- Sn3C (No. 186): PBEsol density of states within about 0.2 eV of the Fermi level 0.490 states/eV per atom
- LaNi3Zn2 (No. 65): PBEsol density of states within about 0.2 eV of the Fermi level 0.627 states/eV per atom, shear modulus (Hill average) 49.09 GPa, Young's modulus (Hill average) 130.1 GPa, Drude plasma energy (mean over directions) 4.169 eV, resistivity times mean free path, ρλ (mean over directions) 11.71 10⁻¹⁶ Ω m², Poisson's ratio (Hill average) 0.325
- Sc3N2 (No. 164): PBEsol density of states within about 0.2 eV of the Fermi level 0.304 states/eV per atom, shear modulus (Hill average) 79.02 GPa, Young's modulus (Hill average) 197.0 GPa, elastic constant C11 306.4 GPa, elastic constant C12 74.86 GPa, elastic constant C13 46.75 GPa
- ScPt2Zn3 (No. 191), +1% biaxial strain in (0001), no Poisson relaxation: HSE06 density of states within about 0.2 eV of the Fermi level 0.502 states/eV per atom, energy relative to the unstrained cell 2.821 meV/atom, mean in-plane stress, positive in tension 2.695 GPa
- VC2 (No. 191), fixed VB2 cell: PBEsol density of states within about 0.2 eV of the Fermi level 0.653 states/eV per atom, mean Fermi velocity 5.489 10⁵ m/s, largest spin moment on one atom 0.000 μB
- ZrCuIn2 (No. 123): r2SCAN density of states within about 0.2 eV of the Fermi level 0.349 states/eV per atom, mean Fermi velocity 6.197 10⁵ m/s
- Ti4O (No. 221): PBEsol density of states within about 0.2 eV of the Fermi level 0.771 states/eV per atom, shear modulus (Hill average) 87.54 GPa, Young's modulus (Hill average) 222.7 GPa, elastic constant C11 261.9 GPa, elastic constant C12 113.4 GPa, elastic constant C44 97.73 GPa
- ZnAu2Sn (No. 6): PBEsol density of states within about 0.2 eV of the Fermi level 0.309 states/eV per atom, mean Fermi velocity 9.353 10⁵ m/s, Drude plasma energy (mean over directions) 7.001 eV, resistivity times mean free path, ρλ (mean over directions) 11.47 10⁻¹⁶ Ω m²
- Ni5Al3 (Cmmm), -1% biaxial strain in the (100) plane: LDA (VWN) density of states within about 0.2 eV of the Fermi level 0.460 states/eV per atom
- Zn4CuGaAs (No. 123): LDA density of states within about 0.2 eV of the Fermi level 0.329 states/eV per atom
- Nb2W5 (No. 166), ε_biax = +0.5% in the (0001) plane: PBEsol density of states within about 0.2 eV of the Fermi level 0.391 states/eV per atom, energy relative to the unstrained cell 1.038 meV/atom, mean in-plane stress, positive in tension 2.136 GPa
- φ-AgIn2 (No. 140), pressurized to 2 GPa: r2SCAN density of states within about 0.2 eV of the Fermi level 0.370 states/eV per atom
- Ir3Cu (No. 47): HSE03 density of states within about 0.2 eV of the Fermi level 0.710 states/eV per atom, mean Fermi velocity 4.873 10⁵ m/s
- SrAg2PbGe (No. 44): HISS density of states within about 0.2 eV of the Fermi level 0.258 states/eV per atom
- TaPd2 (Immm), -2.25% biaxial strain in the (100) plane, other dimensions held: vdW-DF-cx density of states within about 0.2 eV of the Fermi level 0.554 states/eV per atom, mean Fermi velocity 5.326 10⁵ m/s, energy relative to the unstrained cell 28.57 meV/atom, mean in-plane stress, positive in tension -13.92 GPa
- LaRhGe3 (No. 107): r²SCAN+rVV10 density of states within about 0.2 eV of the Fermi level 0.297 states/eV per atom
- Cu (Fm-3m), +2% uniaxial strain along [001], other dimensions held: HSE06 density of states within about 0.2 eV of the Fermi level 0.226 states/eV per atom, mean Fermi velocity 14.47 10⁵ m/s
- PbSi2CGe2 (No. 156), ε_biax = +1% in the (11-20) plane: r2SCAN density of states within about 0.2 eV of the Fermi level 0.048 states/eV per atom, energy relative to the unstrained cell 2.362 meV/atom, mean in-plane stress, positive in tension 1.831 GPa
- Sc4RhPd3 (No. 123): WC (remark: doubtful) density of states within about 0.2 eV of the Fermi level 0.596 states/eV per atom
- CaGeN (No. 129), uniaxial strain ∥ [001]: +1%: SCAN density of states within about 0.2 eV of the Fermi level 0.164 states/eV per atom
- ZnRh2 (No. 227): LDA density of states within about 0.2 eV of the Fermi level 1.101 states/eV per atom
- CdSb2 (I4122): SG4 density of states within about 0.2 eV of the Fermi level 0.124 states/eV per atom, shear modulus (Hill average) 12.54 GPa, Young's modulus (Hill average) 33.77 GPa, elastic constant C11 37.93 GPa, elastic constant C12 32.93 GPa, elastic constant C13 33.31 GPa
- HfCuSn (P63mc), +2% uniaxial strain along [1-100], other dimensions held: r²SCAN+SOC density of states within about 0.2 eV of the Fermi level 0.345 states/eV per atom
- CoNi3Cu2 (No. 10): AM05 density of states within about 0.2 eV of the Fermi level 1.139 states/eV per atom, spin polarisation near the Fermi level -65.66 %, largest spin moment on one atom 1.666 μB
- CrLi8 (I4/mmm): r2SCAN density of states within about 0.2 eV of the Fermi level 0.307 states/eV per atom, spin polarisation near the Fermi level -26.76 %, largest spin moment on one atom 4.508 μB
- Ga2Al2BSb5 (No. 160): r2SCAN density of states within about 0.2 eV of the Fermi level 0.030 states/eV per atom
- Ta4Mo3 (R-3m), on the lattice of V4Mo3: r2SCAN density of states within about 0.2 eV of the Fermi level 0.462 states/eV per atom
- SnSe (No. 42), pressurized to 2 GPa: LDA density of states within about 0.2 eV of the Fermi level 0.146 states/eV per atom, mean Fermi velocity 5.802 10⁵ m/s
- Y2HfAs3 (No. 164): BEEF-vdW density of states within about 0.2 eV of the Fermi level 0.289 states/eV per atom, Drude plasma energy (mean over directions) 3.759 eV, Drude plasma energy (in the basal plane) 4.127 eV, Drude plasma energy (along c) 2.883 eV, resistivity times mean free path, ρλ (mean over directions) 24.17 10⁻¹⁶ Ω m², resistivity times mean free path, ρλ (in the basal plane) 20.03 10⁻¹⁶ Ω m²
- HfAgGa (No. 187): MS2 density of states within about 0.2 eV of the Fermi level 0.541 states/eV per atom, mean Fermi velocity 4.712 10⁵ m/s
- HfAl2Si (Cmcm): SCAN density of states within about 0.2 eV of the Fermi level 0.253 states/eV per atom
- Ti2YS (No. 160), fixed Ti2InS cell: AM05 density of states within about 0.2 eV of the Fermi level 0.983 states/eV per atom, mean Fermi velocity 2.181 10⁵ m/s